compound  space group  theory  mass that the first step takes up as Mg [%]
Zr6Al2O  Fm-3m, no. 225  DFT (r2SCAN)  1.8
LuB3  Pmc21, no. 26  DFT (r2SCAN)  23.4